Calculated properties

1. amorphous Si2N2O with 1.7 NH2, 3.4 OH and 3.4 NH per nm², reaction N-H* + PH3 → N-PH2* + H2, 1.18 nm² cell: r²SCAN+rVV10 (remark: its edge-sharing tetrahedra may be unusually reactive; one patch of a glass that a learned potential made; the slab has a lower form) r(P–N) for the bond formed, product structure 1.71 Å